Calculated properties

| formula | case | theory | remark | result |
|---|---|---|---|---|
| water-induced Ge–H bond scission in the GeH2(GeH3)–H cluster model of Ge in aqueous media | 3 further explicit waters, in pure water, direct path with no adduct | ωB97M-V/SMD//B3LYP-D4 | this method missed its lab check | electronic energy of the reactant complex relative to the isolated reactants -18.7 kJ/mol; electronic energy of the transition state relative to the separated reactants (Ge-O forms, Ge-H breaks and 4 H transfers) 151.5 kJ/mol; electronic energy ΔE of the product complex referenced to the free reactants -0.8 kJ/mol |
| aqueous reaction Si(NH2)3-NH2 + H2F3⁻ (Si–N scission, SiN_x cluster model) | 3 further explicit waters, etchant at 1 mol/L, associative path | ωB97M-V/SMD//B3LYP-D4 | this method missed its lab check | electronic energy of the reactant complex relative to the isolated reactants -75.5 kJ/mol; electronic energy of the first transition state (Si-F bond formation) relative to the separated reactants -56.9 kJ/mol; electronic energy of the adduct intermediate relative to the separated reactants -123.9 kJ/mol; ΔE(TS2, Si–N cleavage + H transfer) vs. separated reactants -86.6 kJ/mol; electronic energy ΔE of the product complex referenced to the free reactants -180.0 kJ/mol |
| Si–Si bond rupture in aqueous medium with OH⁻ as the etching species (silicon represented by the cluster Si(SiH3)(OH)2–SiH3) | 3 further explicit waters, etchant at 1 mol/L, associative path | ωB97M-V/SMD//B3LYP-D4 | this method missed its lab check | electronic energy of the reactant complex relative to the isolated reactants -83.8 kJ/mol; electronic energy of the first transition state (Si-O bond formation) relative to the separated reactants -44.1 kJ/mol; relative electronic energy of the first intermediate (adduct, separated reactants = 0) -72.0 kJ/mol; second-transition-state electronic energy ΔE measured from the isolated reactants (Si–Si bond scission) -66.0 kJ/mol; electronic energy ΔE of intermediate 2 (after bond scission, with a new group bound to the centre) referenced to the free reactants -91.1 kJ/mol; E_elec(TS3, H transfer) − ΣE_elec(isolated reactants) -74.2 kJ/mol |
| aqueous oxidation of the Si-H bond of Si(OSiH3)3-H (a cluster model of silicon's native oxide) by H2O2 with F⁻ | 3 further explicit waters, etchant at 1 mol/L, its parts already together, multistep oxidation | ωB97M-V/SMD//B3LYP-D4 | this method missed its lab check | electronic energy of the reactant complex relative to the isolated reactants -27.6 kJ/mol; electronic energy change from the isolated reactants to the first TS (silicon–oxygen bond formation and hydrogen transfer) -2.0 kJ/mol; electronic energy of the adduct intermediate relative to the separated reactants -7.7 kJ/mol; electronic energy ΔE of the product complex referenced to the free reactants -489.7 kJ/mol |
| aqueous SiCl3-Cl + HF2⁻ reaction (Si-Cl bond broken) | 3 further explicit waters, etchant at 1 mol/L, associative path | ωB97M-V/SMD//B3LYP-D4 | this method missed its lab check | electronic energy of the reactant complex relative to the isolated reactants -15.8 kJ/mol; electronic energy of the first transition state (Si-F bond formation) relative to the separated reactants -15.6 kJ/mol; electronic energy of the adduct intermediate relative to the separated reactants -83.5 kJ/mol; electronic energy of the silicon–chlorine bond cleavage transition state (TS2) referenced to the infinitely separated reactants -70.5 kJ/mol; electronic energy ΔE of the product complex referenced to the free reactants -148.4 kJ/mol |
| NH3-assisted oxidation by H2O2 in water of the Si-Ge bond in a SiH2(GeH3)-GeH3 cluster representing SiGe | 3 further explicit waters, etchant at 1 mol/L, its parts already together, multistep oxidation | ωB97M-V/SMD//B3LYP-D4 | this method missed its lab check | electronic energy of the reactant complex relative to the isolated reactants -28.5 kJ/mol; electronic energy of the first transition state (Si-O bond formation) relative to the separated reactants -3.0 kJ/mol; electronic energy of the adduct intermediate relative to the separated reactants -11.1 kJ/mol; electronic energy of the second transition state relative to the separated reactants (Ge-O forms, Si-Ge breaks, O-O breaks and 2 H transfers) 24.2 kJ/mol; electronic energy ΔE of the product complex referenced to the free reactants -449.9 kJ/mol |
| the aqueous cleavage of the Si-N bond of Si(CH3)3-NHSiH3 (a cluster model of SiCN) by OH⁻ | 3 further explicit waters, etchant at 1 mol/L, associative path | ωB97M-V/SMD//B3LYP-D4 | this method missed its lab check | electronic energy of the reactant complex relative to the isolated reactants -29.7 kJ/mol; electronic energy of the first transition state (Si-O bond formation) relative to the separated reactants 18.2 kJ/mol; electronic energy of the adduct intermediate relative to the separated reactants 12.7 kJ/mol; ΔE(TS2, Si–N cleavage + H transfer) vs. separated reactants 24.5 kJ/mol; electronic energy ΔE of the product complex referenced to the free reactants -74.3 kJ/mol |
| aqueous cleavage of the Ga-O bond of Ga(OH)2(H2O)-OIn(OH)2(H2O) (a cluster model of an oxide of In, Ga, Zn or Sn, such as IGZO or ITO) by H2O2 (keeping its O-O bond) | 3 further explicit waters, etchant at 1 mol/L, a path on which the metal first binds the new group | ωB97M-V/SMD//B3LYP-D4 | this method missed its lab check; includes the metal's uptake of water; the metal may hold too few waters; forms with a further bridge, which can be much lower, were left out | electronic energy of the reactant complex relative to the isolated reactants -103.4 kJ/mol; electronic energy change from the isolated reactants to the first TS (gallium–oxygen bond formation and hydrogen transfer) -74.3 kJ/mol; ΔEel of the intermediate vs. separated reactants (scissile bond intact, new non-aqua ligand on the metal) -100.4 kJ/mol; electronic energy of the gallium–oxygen bond cleavage transition state (TS2) referenced to the infinitely separated reactants -66.9 kJ/mol; electronic energy ΔE of the product complex referenced to the free reactants -86.9 kJ/mol |
| aqueous cleavage of the Si-P bond of SiH2(OH)-PH2 (a cluster model of phosphorus-doped silicon) by HF | 3 further explicit waters, etchant at 1 mol/L, associative path | ωB97M-V/SMD//B3LYP-D4 | this method missed its lab check | electronic energy of the reactant complex relative to the isolated reactants -24.4 kJ/mol; electronic energy of the first transition structure (Si–F formation accompanied by 2 H transfers) measured from the reactants at infinite separation -0.3 kJ/mol; electronic energy of the adduct intermediate relative to the separated reactants -9.8 kJ/mol; ΔE(TS2, Si–P cleavage + H transfer) vs. separated reactants 9.5 kJ/mol; electronic energy ΔE of the product complex referenced to the free reactants -111.0 kJ/mol |
| B–O scission in [BF2(OH)-OH]⁻(aq) by HF(aq) | 3 further explicit waters, etchant at 1 mol/L, dissociative path | ωB97M-V/SMD//B3LYP-D4 | this method missed its lab check | electronic energy of the reactant complex relative to the isolated reactants -39.4 kJ/mol; electronic energy of the intermediate relative to the separated reactants (with the bond broken and nothing in its place) 8.3 kJ/mol; electronic energy ΔE of the product complex referenced to the free reactants -66.2 kJ/mol |
| the aqueous cleavage of the Si-Si bond of Si(OSiH3)(SiH3)(OH)-SiH3 (a cluster model of silicon with oxygen) by OH⁻ | 3 further explicit waters, etchant at 1 mol/L, associative path | ωB97M-V/SMD//B3LYP-D4 | this method missed its lab check | electronic energy of the reactant complex relative to the isolated reactants -85.8 kJ/mol; electronic energy change from the isolated reactants to the first TS (silicon–oxygen bond formation and hydrogen transfer) -36.1 kJ/mol; relative electronic energy of the first intermediate (adduct, separated reactants = 0) -77.2 kJ/mol; second-transition-state electronic energy ΔE measured from the isolated reactants (Si–Si bond scission) -70.4 kJ/mol; electronic energy ΔE of intermediate 2 (after bond scission, with a new group bound to the centre) referenced to the free reactants -90.9 kJ/mol; E_elec(TS3, H transfer) − ΣE_elec(isolated reactants) -78.5 kJ/mol |
| H3PO4-assisted hydrolysis of the Si–N bond in the silicon nitride cluster model Si(NH2)2(OH)-NHSiH3 in aqueous solution | 3 further explicit waters, etchant at 1 mol/L, associative path | ωB97M-V/SMD//B3LYP-D4 | this method missed its lab check | electronic energy of the reactant complex relative to the isolated reactants -76.0 kJ/mol; relative electronic energy of the first intermediate (adduct, separated reactants = 0) -124.4 kJ/mol; electronic energy of TS2 (2 H transfers) relative to the separated reactants -105.2 kJ/mol; INT2 (adduct) electronic energy relative to infinitely separated reactants -145.5 kJ/mol; ΔEel(TS3, Si–O formation) vs. separated reactants -103.3 kJ/mol; electronic energy change from the isolated reactants to intermediate 3 (adduct) -127.2 kJ/mol |